* gaseous MoCp2H2: PBE0-D3(BJ) permanent dipole moment 1.26 D, orbital energy of the HOMO -4.93 eV, calculated HOMO–LUMO gap 4.60 eV, ZPE 487.4 kJ mol⁻¹, standard molar entropy at 298 K 386 J/(mol K), harmonic wavenumber of the most intense infrared absorption 775 1/cm
* elemental silicon, H_{i}–O_{i} complex, total magnetic moment 0 μB for q = +1 and 1 μB for q = 0: r2SCAN + one-dimensional multiphonon theory with HSE06 coupling (remark: one charge is never the lowest (negative U); from an extrapolated curve; other routes probably dominate; such values missed their lab check badly, and real capture can be far faster) direct nonradiative multiphonon hole capture cross section at room temperature, initial charge state 0 5.6e-24 cm²
* Be-doped wurtzite Al0.75Sc0.25N with 12.5% cation substitution and compensating N vacancies on 4.17% of N sites, zero pressure, one Al30Sc12Be6N46 SQS: HSE06 (remark: the same calculation in r2SCAN+rVV10 missed its lab check; functionals disagree widely) square of the thickness-mode electromechanical coupling factor k_t 0.2 %
* gas-phase dissociative ionization e⁻ + APTES → CH3CH2OSi(O)(OCH2CH3)CH2CH2CH2NH2⁺ (rearranged) + C2H5 + 2 e⁻, parent molecule: (3-aminopropyl)triethoxysilane: ωB97M-V//ωB97X-D3(BJ) (remark: not checked against measurements) thermochemical threshold E_th(0 K) 7.97 eV